the aqueous half-reaction [Ru(SO4)(H2O)5]⁺ + e⁻ ⇌ [Ru(SO4)(H2O)5], ligand, in any protonation state: sulfate by LC-ωPBE-D3(BJ)/SMD//B3LYP-D4 with no outer waters and a literature proton hydration energy (remark: the same calculation in ωB97M-V/SMD missed its lab check; the method's mean absolute error on like measurements is 0.44 V; a structure keeps a stray imaginary mode) => standard reduction potential vs. SHE 0.31 V
the aqueous half-reaction [MoOF3(OH)2]²⁻ + H⁺ + e⁻ ⇌ [MoF3(OH)3]²⁻ by ωB97M-V/SMD//B3LYP-D4 with no outer waters (remark: this method missed its lab check; the method's mean absolute error on like measurements is 0.49 V; a species may have a lower form) => standard reduction potential vs. SHE -0.29 V
the aqueous half-reaction [IrCl5(H2O)]⁻ + e⁻ ⇌ [IrCl5(H2O)]²⁻ by r2SCAN-D4/SMD//B3LYP-D4 with 12 explicit outer waters (remark: the method's mean absolute error on like measurements is 0.30 V) => standard reduction potential vs. SHE 0.80 V
aqueous half-reaction [RuOF4(HF)] + 2 e⁻ ⇌ [RuF5(OH)]²⁻ by PBE0-D3(BJ)/SMD//B3LYP-D4 with no outer waters and a literature proton hydration energy (remark: the same calculation in ωB97M-V/SMD missed its lab check; the method's mean absolute error on like measurements is 0.38 V) => standard reduction potential vs. SHE 2.01 V
the aqueous half-reaction [SnF3(OH)3]²⁻ + 2 H⁺ + 2 e⁻ ⇌ [SnF3(OH)]²⁻ + 2 H2O by ωB97M-V/SMD//B3LYP-D4 with 12 explicit outer waters plus a DLPNO-CCSD(T) correction found without them (remark: the method's mean absolute error on like measurements is 0.09 V) => standard reduction potential vs. SHE -0.07 V
the aqueous half-reaction [Cu(C2H3N)(H2O)5]²⁺ + e⁻ ⇌ [Cu(C2H3N)(H2O)3]⁺ + 2 H2O, ligand, in any protonation state: acetonitrile by PBE0-D3(BJ)/SMD//B3LYP-D4 with no outer waters and a literature proton hydration energy (remark: the same calculation in ωB97M-V/SMD missed its lab check; the method's mean absolute error on like measurements is 0.38 V) => standard reduction potential vs. SHE 0.83 V
aqueous half-reaction [Fe(C6H5N3)(H2O)5]³⁺ + e⁻ ⇌ [Fe(C6H5N3)(H2O)5]²⁺, ligand, in any protonation state: benzotriazole by ωB97M-V/SMD//B3LYP-D4 with no outer waters and a literature proton hydration energy (remark: this method missed its lab check; the method's mean absolute error on like measurements is 0.49 V) => standard reduction potential vs. SHE 1.94 V
aqueous half-reaction [Cu(OH)(H2O)5]⁺ + e⁻ ⇌ [Cu(OH)(H2O)] + 4 H2O by ωB97M-V/SMD//B3LYP-D4 with 12 explicit outer waters (remark: the method's mean absolute error on like measurements is 0.19 V) => standard reduction potential vs. SHE 0.05 V
aqueous half-reaction [Cr(H2O)6]³⁺ + e⁻ ⇌ [Cr(H2O)6]²⁺ by PBE0-D3(BJ)/SMD//B3LYP-D4 with no outer waters and a literature proton hydration energy (remark: the same calculation in ωB97M-V/SMD missed its lab check; the method's mean absolute error on like measurements is 0.38 V) => standard reduction potential vs. SHE 0.38 V
the aqueous half-reaction [MnF2(H2O)4]⁺ + e⁻ ⇌ [MnF2(H2O)4] by ωB97M-V/SMD//B3LYP-D4 with 12 explicit outer waters (remark: the method's mean absolute error on like measurements is 0.19 V) => standard reduction potential vs. SHE 1.03 V
aqueous half-reaction [Mn(NH3)(H2O)5]³⁺ + e⁻ ⇌ [Mn(NH3)(H2O)5]²⁺ by ωB97M-V/SMD//B3LYP-D4 with 12 explicit outer waters (remark: the method's mean absolute error on like measurements is 0.19 V) => standard reduction potential vs. SHE 1.46 V
aqueous half-reaction [Au(OH)(H2O)3]²⁺ + 2 e⁻ ⇌ [Au(OH)(H2O)] + 2 H2O by LC-ωPBE-D3(BJ)/SMD//B3LYP-D4 with no outer waters and a literature proton hydration energy (remark: the same calculation in ωB97M-V/SMD missed its lab check; the method's mean absolute error on like measurements is 0.44 V) => standard reduction potential vs. SHE 1.60 V
reduction [SbF2(OH)4]⁻ + 2 H⁺ + 2 e⁻ → [SbF2(OH)2]⁻ + 2 H2O in aqueous solution by ωB97M-V/SMD//B3LYP-D4 with 12 explicit outer waters (remark: the method's mean absolute error on like measurements is 0.19 V) => standard reduction potential vs. SHE 0.49 V
reduction [SnCl3(OH)2(H2O)]⁻ + 2 H⁺ + 2 e⁻ → [SnCl3]⁻ + 3 H2O in aqueous solution by ωB97M-V/SMD//B3LYP-D4 with 12 explicit outer waters (remark: the method's mean absolute error on like measurements is 0.19 V) => standard reduction potential vs. SHE 0.23 V
reduction [As(HPO4)(OH)4]⁻ + 2 H⁺ + 2 e⁻ → [As(HPO4)(OH)2]⁻ + 2 H2O in aqueous solution, ligand, in any protonation state: phosphate by ωB97M-V/C-PCM//B3LYP-D4 with no outer waters (remark: the same calculation in ωB97M-V/SMD missed its lab check) => standard reduction potential vs. SHE 0.67 V
aqueous half-reaction [Ge(OH)3(H2O)2]⁺ + 2 H⁺ + 2 e⁻ ⇌ [Ge(OH)(H2O)2]⁺ + 2 H2O by r2SCAN-D4/SMD//B3LYP-D4 with 12 explicit outer waters (remark: the method's mean absolute error on like measurements is 0.30 V) => standard reduction potential vs. SHE -0.34 V
the aqueous half-reaction [Fe(NH3)4(H2O)2]³⁺ + e⁻ ⇌ [Fe(NH3)4(H2O)2]²⁺ by ωB97M-V/C-PCM//B3LYP-D4 with no outer waters and a literature proton hydration energy (remark: the same calculation in ωB97M-V/SMD missed its lab check; a species may have a lower form) => standard reduction potential vs. SHE 1.72 V
aqueous half-reaction [Ru(NH2OH)(H2O)5]³⁺ + e⁻ ⇌ [Ru(NH2OH)(H2O)5]²⁺, ligand, in any protonation state: hydroxylamine by PBE0-D3(BJ)/SMD//B3LYP-D4 with no outer waters and a literature proton hydration energy (remark: the same calculation in ωB97M-V/SMD missed its lab check; the method's mean absolute error on like measurements is 0.38 V) => standard reduction potential vs. SHE 0.76 V
reduction [SnF3(OH)2(H2O)]⁻ + 2 H⁺ + 2 e⁻ → [SnF3]⁻ + 3 H2O in aqueous solution by PBE0-D3(BJ)/SMD//B3LYP-D4 with 12 explicit outer waters (remark: the method's mean absolute error on like measurements is 0.19 V) => standard reduction potential vs. SHE 0.28 V
one-electron reduction of [FeCl2(H2O)4]⁺ to [FeCl2(H2O)4] in aqueous solution by LC-ωPBE-D3(BJ)/SMD//B3LYP-D4 with no outer waters and a literature proton hydration energy (remark: the same calculation in ωB97M-V/SMD missed its lab check; the method's mean absolute error on like measurements is 0.44 V) => standard reduction potential vs. SHE 1.15 V
aqueous half-reaction [VOCl(OH)(H2O)3]⁺ + e⁻ ⇌ [VOCl(OH)(H2O)2] + H2O by PBE0-D3(BJ)/SMD//B3LYP-D4 with 12 explicit outer waters (remark: the method's mean absolute error on like measurements is 0.19 V) => standard reduction potential vs. SHE 1.42 V
aqueous half-reaction [Ce(OH)3(H2O)4]⁺ + e⁻ ⇌ [Ce(OH)3(H2O)3] + H2O by ωB97M-V/SMD//B3LYP-D4 with 12 explicit outer waters (remark: the method's mean absolute error on like measurements is 0.19 V) => standard reduction potential vs. SHE 0.81 V
aqueous half-reaction [Co(OH)(H2O)5]²⁺ + e⁻ ⇌ [Co(OH)(H2O)5]⁺ by r2SCAN-D4/SMD//B3LYP-D4 with 12 explicit outer waters (remark: the method's mean absolute error on like measurements is 0.30 V) => standard reduction potential vs. SHE 0.79 V
aqueous half-reaction [RuO3(OH)(H2O)] + H⁺ + e⁻ ⇌ [RuO(OH)4] by r2SCAN-D4/SMD//B3LYP-D4 with no outer waters (remark: the same calculation in ωB97M-V/SMD missed its lab check; the method's mean absolute error on like measurements is 0.26 V) => standard reduction potential vs. SHE 1.35 V